Task: estimate the r²SCAN result for As4In5Sb [I-4] (+3.6% shear strain between [001] and [110]) (remark: without LO-TO splitting).
Answer: highest Γ-point phonon frequency 220 cm⁻¹

Task: estimate the GGA-PBEsol result for Ga3O14Si2TaZn3 [P321] (remark: without LO-TO splitting).
Answer: highest Γ-point phonon frequency 994 cm⁻¹

Task: estimate the GGA-PBEsol result for La2N [P4/mmm] (remark: without LO-TO splitting).
Answer: highest Γ-point phonon frequency 260 cm⁻¹

Task: estimate the SOGGA result for Ba2Mg2As2O [I4/mmm] (remark: without LO-TO splitting).
Answer: highest Γ-point phonon frequency 381 cm⁻¹

Q: What does HSE give for NbHf2SiC4 [P3m1] (remark: without LO-TO splitting)?
A: The highest Γ-point phonon frequency is 731 cm⁻¹.

Task: estimate the PET-MAD-S 1.6 (machine-learned potential) result for CGa2NSc4 [P-3m1] (remark: without LO-TO splitting).
Answer: highest Γ-point phonon frequency 563 cm⁻¹

Q: What does GGA-PBEsol give for AlNSc3 [P63/mmc] (remark: without LO-TO splitting)?
A: The highest Γ-point phonon frequency is 704 cm⁻¹.

Task: estimate the r²SCAN result for CaCd2Se4Zn [R3m] (at 1 GPa) (remark: without LO-TO splitting).
Answer: highest Γ-point phonon frequency 264 cm⁻¹